First-principles data

Task: estimate the r²SCAN result for orthorhombic ordered Sc0.6In0.4N (space group Immm) (under biaxial strain of +1.5% in the (100) plane) (remark: without LO-TO splitting).
Answer: highest optical phonon frequency at Γ 604 cm⁻¹

Q: What does PET-OMat-S (machine-learned potential) give for orthorhombic Ta3Ti2W3 (space group Immm) (remark: without LO-TO splitting)?
A: The highest optical phonon frequency at Γ is 237 cm⁻¹.

Task: estimate the SevenNet-l3i5 (machine-learned potential) result for MnCo6 (space group C2/m) (remark: without LO-TO splitting).
Answer: highest optical phonon frequency at Γ 266 cm⁻¹

Q: What does PET-MAD-S 1.6+D3(BJ) (machine-learned potential) give for Au8SF6 (space group R-3) (remark: without LO-TO splitting)?
A: The highest optical phonon frequency at Γ is 382 cm⁻¹.

Task: estimate the SevenNet-0 (machine-learned potential) result for Pb4Hf3RuO12 (space group P4/mmm) (remark: without LO-TO splitting).
Answer: highest optical phonon frequency at Γ 725 cm⁻¹

Q: What does PET-OMat-S (machine-learned potential) give for tetragonal TiNi2Al (space group P4/mmm) (remark: without LO-TO splitting)?
A: The highest optical phonon frequency at Γ is 339 cm⁻¹.

Task: estimate the HSE06+D3(BJ) result for monoclinic C2H12F6N2Si (space group C2/c) (P = 3 GPa) (remark: doubtful: this method may have relaxed the cell to another structure than the given one; without LO-TO splitting).
Answer: highest optical phonon frequency at Γ 3472 cm⁻¹

Task: estimate the SevenNet-l3i5 (machine-learned potential) result for orthorhombic Ti3Pt3Ge2Si (space group Imm2) (remark: without LO-TO splitting).
Answer: highest optical phonon frequency at Γ 279 cm⁻¹

Task: estimate the rVV10 result for C6Cl4S4 (space group P21/c) (remark: without LO-TO splitting).
Answer: highest optical phonon frequency at Γ 1546 cm⁻¹

Q: What does PET-OMat-S (machine-learned potential) give for tetragonal TiNbAu8Ag2 (space group P4/mmm) (remark: without LO-TO splitting)?
A: The highest optical phonon frequency at Γ is 228 cm⁻¹.

Q: What does PET-OMAD-S+D3(BJ) (machine-learned potential) give for C7H3IN4 (space group P21) (remark: without LO-TO splitting)?
A: The highest optical phonon frequency at Γ is 3113 cm⁻¹.

Q: What does PBEsol give for GdLi2Au3 (space group P4/mmm) (remark: without LO-TO splitting)?
A: The highest optical phonon frequency at Γ is 380 cm⁻¹.